DFT results

Formula & System & Theory & Remark & Result \\
\hline
a-In–Ga–Zn–O with cation ratio In:Ga:Zn = 1:1:2 & O atom (bonded to 1 In and 3 Zn; 3.13 Å from the defect) at interstitial H (charge +1; as a hydroxyl; nearest metals Zn at 2.6 Å, In at 2.6 Å, In at 2.8 Å, Zn at 2.8 Å and Ga at 3.0 Å) & r2SCAN & such values missed their lab check; a learned potential made the glass; the sign means little, as η is near 1 & quadrupole coupling C_Q of ¹⁷O 0.97 MHz; field-gradient asymmetry η 0.99 \\
amorphous In-Ga-Zn oxide (In:Ga:Zn = 2:2:1) & O atom (bonded to 2 Ga and 1 Zn; 2.77 Å from the defect) at interstitial H (charge -1; as H on metal; nearest metals Ga at 1.6 Å, In at 1.9 Å, Ga at 2.7 Å, Zn at 3.1 Å and Ga at 3.2 Å) & LAK on r2SCAN geometries & such values missed their lab check; a learned potential made the glass; usually not the lowest form at this charge & quadrupole coupling C_Q of ¹⁷O 5.04 MHz \\
In2O3 in the amorphous phase & O atom (bonded to 3 In; 2.89 Å from the defect) at interstitial H (charge -1; as H on metal; nearest metals In at 1.8 Å, In at 2.0 Å, In at 2.8 Å, In at 3.2 Å and In at 3.3 Å) & LAK on r2SCAN geometries & such values missed their lab check; a learned potential made the glass; usually not the lowest form at this charge & quadrupole coupling C_Q of ¹⁷O 4.86 MHz \\
a-In–Ga–Zn–O with cation ratio In:Ga:Zn = 1:1:4 & O atom (bonded to 4 Zn; 3.66 Å from the defect) at an O vacancy (charge 0; the missing O was bonded to 1 In, 1 Ga and 1 Zn; nearest metals In at 1.9 Å, Zn at 2.0 Å, Ga at 2.0 Å, Zn at 3.2 Å and Zn at 3.3 Å) & r2SCAN & such values missed their lab check; a learned potential made the glass; it may ionize in a larger cell & quadrupole coupling C_Q of ¹⁷O 2.30 MHz; field-gradient asymmetry η 0.10 \\
a-In–Ga–Zn–O with cation ratio In:Ga:Zn = 1:3:6 & O atom (bonded to 2 Ga and 1 Zn; 3.42 Å from the defect) at an O vacancy (charge 0; the missing O was bonded to 1 Ga and 3 Zn; nearest metals Zn at 1.5 Å, Zn at 1.6 Å, Zn at 1.9 Å, Ga at 2.6 Å and Zn at 3.1 Å) & r2SCAN & such values missed their lab check; a learned potential made the glass; includes a lasting rearrangement of the glass & quadrupole coupling C_Q of ¹⁷O -4.52 MHz; field-gradient asymmetry η 0.74 \\
a-In-Ga-O (cation ratio In:Ga = 1:1) & O atom (bonded to 3 Ga; 3.24 Å from the defect) at interstitial H (charge +1; as a hydroxyl; nearest metals Ga at 2.4 Å, In at 2.6 Å, Ga at 2.9 Å, In at 3.0 Å and In at 3.2 Å) & LAK on r2SCAN geometries & such values missed their lab check; a learned potential made the glass & quadrupole coupling C_Q of ¹⁷O 3.94 MHz \\
amorphous In-Ga-Zn oxide (In:Ga:Zn = 2:1:1) & O atom (bonded to 2 In, 1 Ga and 1 Zn; 3.39 Å from the defect) at interstitial H (charge +1; as a hydroxyl; nearest metals Zn at 2.5 Å, In at 2.5 Å, In at 2.6 Å, Ga at 2.7 Å and In at 3.1 Å) & r2SCAN & such values missed their lab check; a learned potential made the glass & quadrupole coupling C_Q of ¹⁷O 3.21 MHz; field-gradient asymmetry η 0.38 \\
a-In-Ga-O (cation ratio In:Ga = 2:1) & O atom (bonded to 2 In and 1 Ga; 3.77 Å from the defect) at interstitial H (charge +1; as a hydroxyl; nearest metals In at 2.5 Å, In at 2.6 Å, Ga at 2.6 Å, In at 2.6 Å and In at 2.7 Å) & r2SCAN & such values missed their lab check; a learned potential made the glass & quadrupole coupling C_Q of ¹⁷O 6.45 MHz; field-gradient asymmetry η 0.28 \\
a-InGaZnO4 obtained at a quenching rate of 270 K ps⁻¹ & O atom (bonded to 1 Ga and 3 Zn; 3.23 Å from the defect) at interstitial H (charge -1; as a hydroxyl; nearest metals Ga at 2.5 Å, Ga at 2.6 Å, Zn at 2.6 Å, Ga at 2.8 Å and Zn at 2.9 Å) & r2SCAN & such values missed their lab check; a learned potential made the glass; it may ionize in a larger cell; metals trap two of the electrons, and in HSE06 such forms are almost never as stable as charge +1 & quadrupole coupling C_Q of ¹⁷O 3.18 MHz; field-gradient asymmetry η 0.23 \\
Ga2O3 in the amorphous phase & O atom (bonded to 3 Ga; 3.68 Å from the defect) at interstitial H (charge -1; as a hydroxyl; nearest metals Ga at 2.4 Å, Ga at 2.5 Å, Ga at 2.5 Å, Ga at 2.6 Å and Ga at 2.7 Å) & HSE06 on r2SCAN geometries & such values missed their lab check; a learned potential made the glass; metals trap two of the electrons, and in HSE06 such forms are almost never as stable as charge +1; includes a lasting rearrangement of the glass & quadrupole coupling C_Q of ¹⁷O 4.13 MHz \\
a-In–Ga–Zn–O with cation ratio In:Ga:Zn = 4:2:3 & O atom (bonded to 2 In and 1 Zn; 2.77 Å from the defect) at an O vacancy holding one H (charge -1; as H on metal; the missing O was bonded to 2 In and 2 Zn; nearest metals Zn at 1.8 Å, Zn at 1.9 Å, In at 2.1 Å, In at 2.5 Å and Zn at 3.6 Å) & LAK on r2SCAN geometries & such values missed their lab check; a learned potential made the glass; it may ionize in a larger cell; metals trap two of the electrons, and in HSE06 such forms are almost never as stable as charge +1; the sign means little, as η is near 1 & quadrupole coupling C_Q of ¹⁷O -5.22 MHz \\
a-In-Zn-O (cation ratio In:Zn = 1:3) & O atom (bonded to 1 In and 3 Zn; 3.47 Å from the defect) at an O vacancy holding one H (charge +1; as H on metal; the missing O was bonded to 1 In and 3 Zn; nearest metals Zn at 1.9 Å, Zn at 1.9 Å, Zn at 2.5 Å, In at 2.7 Å and In at 3.3 Å) & LAK on r2SCAN geometries & such values missed their lab check; a learned potential made the glass; the structure isn't a minimum in HSE06 & quadrupole coupling C_Q of ¹⁷O -1.63 MHz \\
a-In–Ga–Zn–O with cation ratio In:Ga:Zn = 2:3:1 & O atom (bonded to 2 In and 1 Ga; 2.24 Å from the defect) at an O vacancy holding one H (charge +1; as H on metal; the missing O was bonded to 2 In, 1 Ga and 1 Zn; nearest metals Ga at 1.8 Å, In at 2.1 Å, Zn at 2.5 Å, In at 2.5 Å and In at 3.6 Å) & HSE06 on r2SCAN geometries & such values missed their lab check; a learned potential made the glass & quadrupole coupling C_Q of ¹⁷O 5.84 MHz \\
a-In–Ga–Zn–O with cation ratio In:Ga:Zn = 10:1:1 & O atom (bonded to 3 In; 3.26 Å from the defect) at interstitial H (charge +1; as a hydroxyl; nearest metals In at 2.5 Å, In at 2.7 Å, Zn at 2.7 Å, In at 2.9 Å and In at 3.1 Å) & LAK on r2SCAN geometries & such values missed their lab check; a learned potential made the glass & quadrupole coupling C_Q of ¹⁷O 4.79 MHz \\
amorphous Ga-Zn oxide (Ga:Zn = 1:1) & O atom (bonded to 4 Zn; 2.87 Å from the defect) at an O vacancy holding two H (charge 0; as two H on metals; the missing O was bonded to 2 Ga and 2 Zn; nearest metals Ga at 1.9 Å, Zn at 2.3 Å, Zn at 2.7 Å, Zn at 3.0 Å and Ga at 3.0 Å) & r2SCAN & such values missed their lab check; a learned potential made the glass; the sign means little, as η is near 1 & quadrupole coupling C_Q of ¹⁷O 1.33 MHz; field-gradient asymmetry η 0.97 \\
a-In-Ga-O (cation ratio In:Ga = 1:2) & O atom (bonded to 3 Ga; 2.82 Å from the defect) at an O vacancy holding one H (charge +1; as H on metal; the missing O was bonded to 1 In and 2 Ga; nearest metals Ga at 1.9 Å, Ga at 2.0 Å, In at 2.3 Å, In at 3.3 Å and Ga at 3.5 Å) & HSE06 on r2SCAN geometries & such values missed their lab check; a learned potential made the glass & quadrupole coupling C_Q of ¹⁷O 6.38 MHz \\
a-In–Ga–Zn–O with cation ratio In:Ga:Zn = 2:1:2 & O atom (bonded to 3 In and 1 Zn; 2.59 Å from the defect) at interstitial H (charge +1; as a hydroxyl; nearest metals Zn at 2.4 Å, In at 2.5 Å, Ga at 2.5 Å, Ga at 2.5 Å and Zn at 2.6 Å) & LAK on r2SCAN geometries & such values missed their lab check; a learned potential made the glass; the sign means little, as η is near 1 & quadrupole coupling C_Q of ¹⁷O -1.70 MHz \\
a-In-Zn-O (cation ratio In:Zn = 1:2) & O atom (bonded to 1 In and 3 Zn; 3.59 Å from the defect) at interstitial H (charge -1; as H on metal; nearest metals Zn at 1.5 Å, In at 2.2 Å, Zn at 2.5 Å, In at 2.6 Å and Zn at 2.8 Å) & HSE06 on r2SCAN geometries & such values missed their lab check; a learned potential made the glass; usually not the lowest form at this charge; includes a lasting rearrangement of the glass & quadrupole coupling C_Q of ¹⁷O -3.06 MHz \\
a-In–Ga–Zn–O with cation ratio In:Ga:Zn = 5:1:6 & O atom (bonded to 2 In and 2 Zn; 3.75 Å from the defect) at an O vacancy holding one H (charge -1; as H on metal; the missing O was bonded to 2 In and 2 Zn; nearest metals In at 1.6 Å, In at 1.9 Å, In at 2.5 Å, Zn at 2.5 Å and Zn at 2.8 Å) & HSE06 on r2SCAN geometries & such values missed their lab check; a learned potential made the glass; it may ionize in a larger cell; metals trap two of the electrons, and in HSE06 such forms are almost never as stable as charge +1; includes a lasting rearrangement of the glass & quadrupole coupling C_Q of ¹⁷O 3.18 MHz \\
a-In–Ga–Zn–O with cation ratio In:Ga:Zn = 1:3:2 & O atom (bonded to 1 Ga and 3 Zn; 3.45 Å from the defect) at an O vacancy holding one H (charge +1; as H on metal; the missing O was bonded to 1 In, 1 Ga and 2 Zn; nearest metals Ga at 1.8 Å, Zn at 1.9 Å, In at 2.4 Å, Zn at 2.6 Å and Ga at 3.6 Å) & LAK on r2SCAN geometries & such values missed their lab check; a learned potential made the glass & quadrupole coupling C_Q of ¹⁷O -2.72 MHz \\
a-In–Ga–Zn–O with cation ratio In:Ga:Zn = 3:1:2 & O atom (bonded to 3 In and 1 Zn at 2.09 to 2.36 Å), defect-free, quenched sample 4 & r2SCAN with semicore states & such values missed their lab check; a learned potential made the glass & quadrupole coupling C_Q of ¹⁷O 3.60 MHz \\
a-In–Ga–Zn–O with cation ratio In:Ga:Zn = 3:1:1 & O atom (bonded to 2 In and 1 Ga; 3.40 Å from the defect) at an O vacancy holding one H (charge +1; as H on metal; the missing O was bonded to 2 In and 1 Zn; nearest metals In at 1.9 Å, In at 2.2 Å, Zn at 3.0 Å, Ga at 3.2 Å and In at 3.7 Å) & r2SCAN & such values missed their lab check; a learned potential made the glass; includes a lasting rearrangement of the glass & quadrupole coupling C_Q of ¹⁷O 4.65 MHz; field-gradient asymmetry η 0.88 \\
a-In-Ga-O (cation ratio In:Ga = 3:1) & O atom (bonded to 3 In and 1 Ga; 2.75 Å from the defect) at an O vacancy (charge 0; the missing O was bonded to 2 In and 1 Ga; nearest metals Ga at 1.6 Å, In at 2.2 Å, In at 2.6 Å, Ga at 3.0 Å and In at 3.6 Å) & r2SCAN & such values missed their lab check; a learned potential made the glass; the sign means little, as η is near 1 & quadrupole coupling C_Q of ¹⁷O 2.49 MHz; field-gradient asymmetry η 0.98 \\
a-Ga-Zn-O (cation ratio Ga:Zn = 1:5) & O atom (bonded to 2 Ga and 1 Zn; 3.38 Å from the defect) at an O vacancy (charge +2; the missing O was bonded to 1 Ga and 3 Zn; nearest metals Zn at 2.3 Å, Zn at 2.4 Å, Ga at 2.7 Å, Zn at 2.7 Å and Zn at 3.2 Å) & r2SCAN & such values missed their lab check; a learned potential made the glass & quadrupole coupling C_Q of ¹⁷O 5.55 MHz; field-gradient asymmetry η 0.39 \\